Co2Pd [P-3m1] by DFT-PBEsol => V/N 12 Å³/atom
Fe3Cu2 [P-3m1] by EAM (force field) => V/N 14 Å³/atom
Ni8PdAuSn2 [P-1], at 2.5 GPa by DFT-PBEsol => V/N 13 Å³/atom
HfZr4In [P4/mmm] by DFT (LDA) => V/N 21 Å³/atom
Pb3CdSnTe5 [R-3m], R3m configuration, 14% heteroatomic pairs by DFT (r2SCAN) => V/N 33 Å³/atom
Cr3Au [Pm-3n] by r2SCAN+rVV10 => V/N 13 Å³/atom
Cd4Mg3S2Se5 [R3m], +2.4% biaxial strain parallel to (11-20) by vdW-DF3-opt1 => V/N 22 Å³/atom
La2ZnSb4 [P-4m2] by DFT (r2SCAN) => V/N 29 Å³/atom
FePd3Au [Cmcm] by hybrid DFT (HSE06) => V/N 15 Å³/atom
Na2TeCl4Br2 [I4/mmm] by OFR2 => V/N 28 Å³/atom
Pd4AuIn [C2/m] by DFT-PBEsol => V/N 16 Å³/atom
La2SbTe [Cmme] by DFT (r2SCAN) => V/N 35 Å³/atom
Ni2AuSn4 [R-3m] by DFT (r2SCAN) => V/N 20 Å³/atom
Bi2MnAlO6 [P4/mmm] by DFT-PBEsol => V/N 11 Å³/atom
Na3Ba3P2Bi [P-62m], under an applied pressure of 3 GPa by DFT-PBEsol => V/N 28 Å³/atom
Sc2Au2Cd3 [C2/m] by DFT-PBEsol (remark: doubtful: it relaxed to a cell whose proportions differ from the given one's by over 8%) => V/N 20 Å³/atom